r²SCAN run on PdAs2H (#53) finished: net magnetic moment = 0.00 μB per atom
r²SCAN run on Li3Cu2SbO6 (#70) finished: net magnetic moment = 0.00 μB per atom
r2SCAN+rVV10 run on Rb3Ba4O (#123) finished: net magnetic moment = 0.14 μB per atom